Computed values

Q: What does r²SCAN+U give for V$_4$Mo$_2$O$_{13}$ in P1?
A: The elastic constant (C45) is -1.3 GPa, the elastic constant (C46) is -5.4 GPa and the elastic constant (C56) is 4.9 GPa.

Task: estimate the r²SCAN+rVV10 result for C$_{11}$H$_{13}$CrNO$_5$S in P$\bar{1}$.
Answer: energy above hull 327 meV/atom, cohesive energy 4.72 eV/atom and density 1.67 g/cm³

Task: estimate the r2SCAN result for Sc$_6$Co$_5$Pt in Cmmm.
Answer: volume 16 Å³/atom

Task: estimate the HSE06 result for K(UO$_2$)$_2$(C$_2$O$_4$)$_2$(OH)·2H$_2$O in P2$_1$/m.
Answer: calculated band gap 4.3 eV